First-principles data

According to r2SCAN+rVV10, Pm-3m CoAl(110) on Ia-3 Lu2O3(110) has a shortest distance across of 1.90 Å and an interface dipole of 2.40 eV.
According to r2SCAN with HSE06 band edges, RhPb2 on AlGaN2(000-1) (remark: this method failed its lab check) has an electron barrier of 2.84 eV and a hole barrier of 1.35 eV.
According to r2SCAN+rVV10, the PbTe (110) (Fm3̄m)/InGaP₂ (112) (P4̄m2) [zincblende (110)] interface has a work of separation of 0.49 J/m², a shortest distance across of 2.50 Å and an interface dipole of -0.67 eV.
According to HSE06 + SOC, the InAs/In₀.₁₂₅Ga₀.₈₇₅As₀.₁₂₅Sb₀.₈₇₅ heterojunction, (110) orientation, at the in-plane lattice constant of InAs has an electron barrier from the first layer into the second of 0.720 eV, a hole barrier from the first layer into the second of -0.589 eV, a calculated first layer's gap of 0.300 eV and a calculated second layer's gap of 0.430 eV.
According to r2SCAN with HSE06 band edges, a film of Hf₂Si on AlN (0001) (remark: this method failed its lab check) has an electron barrier of 2.59 eV and a hole barrier of 3.02 eV.
At the r2SCAN level, a film of Na on Cd₂SeTe (110) shows an interface energy of -3.20 J/m².
At the r2SCAN level, Hf2Ga3 on Si(110) shows an interface energy of 0.85 J/m².
According to r2SCAN, a film of TiIr₃ on Si (100) has an interface energy of -0.20 J/m².